Computed values

transition-state theory on rev-vdW-DF2//r²SCAN+rVV10 gives the reaction [C4H9O3P]H* + MoF6 → [C4H9O3P]MoF5* + HF at a full inhibitor layer of butylphosphonic acid (bound by BuPO3H2 + OH* → PC4H10O3* + H2O; 3.4 per nm²) on amorphous SiO2 with 4.1 OH per nm² (1.45 nm² cell, gas at 10 Pa) (remark: not checked against measurements; from a constrained structure, not a true saddle; one patch of a glass that a learned potential made; the products lie above the transition state; the slab has a lower form; the top may be a constrained point on the way into the layer; with estimated vibrations) a log10 of the net rate per site in s⁻¹, ignoring competing reactions (250 °C) of -3.3, a log10 of the net rate per site in s⁻¹, ignoring competing reactions (400 °C) of -2.4 and a log10 of the net rate per site in s⁻¹, ignoring competing reactions (550 °C) of -1.7.
r²SCAN+rVV10 predicts that an O atom (in CO; bonded to C) of reacted tricarbonyl(1,3-cyclohexadiene)ruthenium (split into C8H8O2Ru (on Cu) and CO (on Cu)) on clean Cu(111) (coverage 1.14 per nm²) (remark: other products may be lower) has a bond length O-C of 1.17 Å and a height above the adsorbate-free surface's top heavy atom of 2.6 Å.
rev-vdW-DF2 gives the band of the antisymmetric deformation of CH3 bonded to N (mixed with the antisymmetric deformation of CH3 bonded to C; the lower in wavenumber of 2 such; one mode per cell) at the reacting site after the step Si-H* + Hf(NEtMe)4 → Si-NEtMe* + HfH(NEtMe)3 on Si(100)-(2×1), with one H on each dimer atom (1.2 nm² cell) (remark: the product may have lower forms) a harmonic wavenumber of 1422 cm-1.
r²SCAN gives an O atom (bonded to 3 In and 1 Ga; 3.93 Å from the defect) at interstitial H (charge +1; as a hydroxyl; nearest metals In at 2.6 Å, In at 2.6 Å, Ga at 2.8 Å, In at 2.8 Å and In at 3.2 Å) in amorphous oxide of In and Ga in the atomic ratio 3:1 (remark: not checked against measurements; a learned potential made the glass; includes a lasting rearrangement of the glass; without the cell's charged background, about 0.2 eV higher per unit of positive charge; with the core hole its sign may differ) an initial-state O 1s binding-energy shift (relative to its element's mean in the defect-free film) of 0.07 eV and an initial-state O 1s binding-energy shift (relative to the same atom without the defect) of 0.14 eV.
PBEsol ΔSCF on r²SCAN+rVV10 geometries gives a C atom (in C5H7O2; bonded to H and 2 C) of reacted acetylacetone (enol) (split into C5H7O2 (on Al) and H (on O)) on bare (0001) surface of α-Al2O3 (coverage 0.73 per nm²) (remark: other products may be lower) a core-level C 1s binding energy (from the vacuum level of the adsorbate-free surface, calibrated to one measured line) of 289.89 eV.
harmonic transition-state theory on r²SCAN+rVV10//rev-vdW-DF2 gives the reaction Ru(EtCp)2* + O* → Ru(cyclo[C(CH2CH3)CCHCHCH])(EtCp)* + OH* on Ru(10-15) (remark: the same calculation in rev-vdW-DF2 missed its lab check on barriers) a log10 of the forward rate constant in s⁻¹ (200 °C, per site at unit coverages) of -2.8, a log10 of the forward rate constant in s⁻¹ (300 °C, per site at unit coverages) of -0.2, a log10 of the forward rate constant in s⁻¹ (400 °C, per site at unit coverages) of 1.6 and a log10 of the backward rate constant in s⁻¹ (300 °C, per site at unit coverages) of -16.4.
rev-vdW-DF2//r²SCAN+rVV10 predicts that MoCl5 adsorbed on a full inhibitor layer of butanethiol (bound by BuSH + OH* → C4H9S* + H2O; 3.0 per nm²), less one molecule per cell, on hydroxylated m-ZrO2(-111) surface (4.5 bridging OH/nm²) (1.33 nm² cell) (remark: not checked against measurements) has a molecular adsorption energy (negative if bound) of -2.05 eV.
r²SCAN ΔSCF on r²SCAN+rVV10 geometries predicts that an F atom (in CF; bonded to C) of reacted CF2 (split into CF (on Ni and Si) and F (on Si)) on clean NiSi(010) (Pnma setting, b the shortest axis) (coverage 0.89 per nm²) (remark: its lab check passed, but had no case like this; the thin slab distorts; the surface is metastable, as it has a lower form; other products may be lower) has a core-level F 1s binding energy (from the Fermi level, calibrated to one measured line) of 685.06 eV.
r²SCAN gives an O atom (bonded to 1 Ga and 3 Zn; to 1 Ga and 2 Zn without the defect; 3.06 Å from the defect) at interstitial H (charge -1; as a hydroxyl; nearest metals Zn at 2.5 Å, Zn at 2.6 Å, Zn at 2.7 Å, Zn at 3.0 Å and Zn at 3.0 Å) in amorphous oxide of Ga and Zn in the atomic ratio 1:5 (remark: such values missed their lab check; a learned potential made the glass; it may ionize in a larger cell; metals trap two of the electrons, and in HSE06 such forms are almost never as stable as charge +1) a quadrupole coupling C_Q of ¹⁷O of -2.64 MHz and a field-gradient asymmetry η of 0.26.
ωB97X-D3(BJ) gives the product complex of the gas-phase reaction Si(CH3)2(N(CH3)2)2 + B(OH)(OSiH3)2 → Si(CH3)2(N(CH3)2)(OB(OSiH3)2) + HN(CH3)2 (singlet; second reactant: a molecular model of boron's hydroxyl; surface modeled: silica) an entropy at 298 K and 1 bar relative to the separated reactants of -212.7 J/(mol K), a N-B distance (additional bond between the two reactants) of 1.67 Å, a N-B Mayer bond order (additional bond between the two reactants) of 0.76 and a total Hirshfeld charge on the first reactant's atoms of 0.45 e.
PBEsol predicts that wurtzite ZnO with Mg on 66.7% of the cation sites ((0001) film at +1% biaxial strain, one quasi-random Mg32Zn16O48 cell, single domain) (remark: the same calculation in r2SCAN+rVV10 missed its lab check) has a piezoelectric constant d33,f of a clamped film (along its normal) of 14.43 pm/V.
HSE06 on r²SCAN geometries predicts that an O atom (bonded to 3 In and 1 Ga at 1.90 to 2.29 Å) in amorphous phase of In-Ga-Zn-O with 4:2:3 cation stoichiometry (defect-free, quenched sample 6) (remark: such values missed their lab check; a learned potential made the glass) has a quadrupole coupling C_Q of ¹⁷O of 3.86 MHz.
a collision-limit estimate on ωB97M(2)//PBE0-D3(BJ) gives the gas-phase reaction GaH2(NMe2) → GaH(NMe2) + H (remark: not checked against measurements) a log10 of an upper bound on the high-pressure rate constant in s⁻¹ (200 °C) of -21.0, a log10 of an upper bound on the high-pressure rate constant in s⁻¹ (300 °C) of -14.4 and a log10 of an upper bound on the high-pressure rate constant in s⁻¹ (400 °C) of -9.7.
r²SCAN + SOC + Boltzmann transport with a constant relaxation time gives Y3Os (space group No. 62) (r2SCAN structure, axes c < a < b) (remark: the same calculation in r2SCAN missed its lab check on Hall coefficients for a constant mean free path) an ordinary weak-field Hall coefficient at 295 K (negative if electron-like) (field along a) of -9.88 ×10⁻¹⁰ m³/C, an ordinary weak-field Hall coefficient at 295 K (negative if electron-like) (field along b) of -16.0 ×10⁻¹⁰ m³/C, an ordinary weak-field Hall coefficient at 295 K (negative if electron-like) (field along c) of 0.905 ×10⁻¹⁰ m³/C and an ordinary weak-field Hall coefficient at 295 K (negative if electron-like) (averaged over directions) of -8.34 ×10⁻¹⁰ m³/C.
HSE06 ΔSCF predicts that a Si atom (bonded to 1 O at 1.66 Å and 3 C at 1.86 to 1.89 Å; 1.2 Å into the 4H-SiC from the interface) in a stack of SiO2/4H-SiC(1-100) (remark: atoms' shifts narrowly missed their lab check; one small model of the interface; the frozen core made Si's shifts 12% too large in test molecules) has a core-level Si 2p binding-energy shift (relative to the mean line inside the 4H-SiC) of 0.64 eV.
PBE0-D3(BJ)//ωB97X-D3(BJ) gives cleavage of the GeI3–Br bond in gas-phase GeBrI3 (remark: not checked against measurements) a bond dissociation energy at 0 K of 2.89 eV.